DFT results

Q: What does PBEsol give for the band of the C-C stretch of CH3 bonded to C (mixed with the O-C stretch of CH2 bonded to C and O; the higher in wavenumber of 2 such; one mode per cell) at the reacting site after the step O-H* + Si(OEt)4 → O-Si(OEt)3* + EtOH on a-InGaZnO4 surface at a coverage of 6.9 OH/nm² (1.2 nm² cell) (remark: not checked against measurements; one small patch, and a learned potential made the glass; the product may have lower forms)?
A: The out-of-plane IR intensity per cell is 4.7 km/mol.

Q: What does PBEsol give for the band of the antisymmetric N-C stretch of CH3 bonded to N (3 modes per cell) at the reacting site after the step O-H* + Hf(NMe2)4 → O-Hf(NMe2)3* + HNMe2 on hydroxylated MgO(111), bridging OH density 13.1/nm² (0.9 nm² cell) (remark: not checked against measurements; the product may have lower forms; rough, from few k-points)?
A: The absolute IR intensity A per cell (E ∥ surface, both directions summed) is 230 km/mol.

Q: What does PBEsol give for the band of the bend of OH bonded to Ru and Si (mixed with the bend of OH bonded to Si; one mode per cell) at the reacting site before the step O-H* + O-Ru(EtCp)* → (O)2Ru* + EtCpH (earlier: Ru(EtCp)(dmpd) binds at O-H and loses dmpd as Hdmpd; dmpd = 2,4-dimethylpentadienyl) on a-SiO2 surface at a coverage of 4.1 OH/nm² (1.5 nm² cell) (remark: not checked against measurements; one small patch, and a learned potential made the glass; rough, from few k-points)?
A: The absolute IR intensity A per cell (E ∥ surface, both directions summed) is 120 km/mol.

Q: What does PBEsol give for the band of the bend of SiH bonded to three Si (4 modes per cell) at the reacting site after the step Br* + H* → HBr(g) (at two bonded surface atoms (Ge-Br and Ge-H)) on otherwise H-terminated Si(110) (1.3 nm² cell) (remark: not checked against measurements; the product may have lower forms; rough, from few k-points)?
A: The absolute IR intensity A per cell (E ∥ surface, both directions summed) is 1200 km/mol.

Task: estimate the PBEsol result for the band of the rock of SH2 bonded to Zn (mixed with the wag of SH2 bonded to Zn; 3 modes per cell) at the reacting site before the step S-H* + SiMe3(NMe2) → S-SiMe3* + HNMe2 on zinc-blende ZnS(110), with one H2S for each top Zn, a third of them split into SH and H (1.2 nm² cell) (remark: not checked against measurements; rough, from few k-points).
Answer: absolute IR intensity A per cell (E ∥ surface, both directions summed) 65 km/mol

Task: estimate the r2SCAN+rVV10 result for the band of the skeletal bend at CH bonded to two C and Ru (mixed with the antisymmetric Ru-C stretch of CH bonded to two C and Ru; the higher in wavenumber of 2 such; one mode per cell) at the reacting site after the step Ru(chd)(CO)3 → Ru(chd)(CO)2* + CO (chd = 1,3-cyclohexadiene) on β-Si3N4(0001) with 6.0 NH2 and 6.0 NH per nm² (1.5 nm² cell) (remark: not checked against measurements; the product may have lower forms).
Answer: out-of-plane IR intensity per cell 0.0 km/mol

Q: What does rev-vdW-DF2 give for the band of the symmetric C-H stretch of CH2 bonded to C and S (one mode per cell) at the reacting site after the step EtSH → SEt* + H* (EtSH dissociates at a bond to H) on bare Ru(0001) (1.0 nm² cell) (remark: not checked against measurements; the product may have lower forms)?
A: The out-of-plane IR intensity per cell is 0.4 km/mol.

Task: estimate the PBEsol result for the band of the umbrella of CH3 bonded to two Mo and Pt (mixed with the umbrella of CH3 bonded to Pt; 2 modes per cell) at the reacting site after the step Pt(MeCp)Me3 → Pt(MeCp)Me2* + Me* on clean Mo(110) surface (1.1 nm² cell) (remark: not checked against measurements; other bonds also changed, which the equation doesn't show; the product may have lower forms).
Answer: out-of-plane IR intensity per cell 2.9 km/mol

Task: estimate the rev-vdW-DF2 result for the band of the antisymmetric C-H stretch of CH3 bonded to Si (6 modes per cell) at the reacting site after the step O-H* + SiMe3(NMe2) → O-SiMe3* + HNMe2 on hydroxylated α-Al2O3(1-102) (4.1 terminal OH/nm², 4.1 bridging OH/nm²) (1.2 nm² cell) (remark: not checked against measurements; the product may have lower forms).
Answer: out-of-plane IR intensity per cell 23 km/mol